compound; space group; functional; result
SnGeTe2; Pm; r2SCAN+rVV10 with the gap of HSE06, with independent particles; "film's extinction coefficient k at 193 nm 2.02; film's refractive index n at 193 nm 0.99"
Sr2CuCoN2; Pmmm; r2SCAN, with independent particles; "film's extinction coefficient k at 193 nm 0.98; film's refractive index n at 193 nm 1.50; thickness for an optical density of 3 at 193 nm 110 nm"
In2Ge3Bi2; Pnnm; r2SCAN+rVV10, with independent particles; "film's extinction coefficient k at 193 nm 2.08; film's refractive index n at 193 nm 0.64; thickness for an optical density of 3 at 193 nm 56 nm"
Tm3NiRhIn4; P-6; r2SCAN+rVV10, with independent particles; "film's extinction coefficient k at 193 nm 2.03; film's refractive index n at 193 nm 1.18"
Ca3UN4; I4/mmm; r2SCAN with the gap of HSE06, with independent particles; "film's extinction coefficient k at 193 nm 1.29; film's refractive index n at 193 nm 2.03"
Cr2Ta2O11; R-3m; r2SCAN+U with the gap of HSE06, with independent particles; "film's extinction coefficient k at 193 nm 1.46; film's refractive index n at 193 nm 1.87"
V5ZnGa4; P4/mmm; r2SCAN, with independent particles; "film's extinction coefficient k at 193 nm 2.86; film's refractive index n at 193 nm 1.89"
Nb4SiC3; P63/mmc; r2SCAN+rVV10, with independent particles; "film's extinction coefficient k at 193 nm 2.29; film's refractive index n at 193 nm 2.24"
TiW8; I4/mmm; r2SCAN, with independent particles; "film's extinction coefficient k at 193 nm 3.54; film's refractive index n at 193 nm 1.45; thickness for an optical density of 3 at 193 nm 30 nm"
Bi2Ge2S5; P-3m1; r2SCAN+D4 with the gap of HSE06, with independent particles; "film's extinction coefficient k at 193 nm 1.88; film's refractive index n at 193 nm 0.81"
ThGe2; Cmcm; r2SCAN, with independent particles; "film's extinction coefficient k at 193 nm 2.57; film's refractive index n at 193 nm 1.51; thickness for an optical density of 3 at 193 nm 42 nm"
Y10Sn3Te3; P-62m; r2SCAN, with independent particles; "film's extinction coefficient k at 193 nm 2.17; film's refractive index n at 193 nm 1.61"